Calculated properties

ZrTaSiGe3 (Pmm2), 1 + 1 superlattice; HISS; density of states within about 0.4 eV of the Fermi level 0.317 states/eV per atom
Ni3Cu (C2/m, #12); r2SCAN meta-GGA (remark: doubtful: it includes the strain energy of another functional's geometry); energy of formation 0.04 eV per atom
KYbSe2 (P63/mmc); HSE06 hybrid DFT; hole mass (harmonic mean over directions) 0.483 m_e
rock-salt HgTe (Fm-3m); DFT (PBEsol); density of states within about 0.4 eV of the Fermi level 0.529 states/eV per atom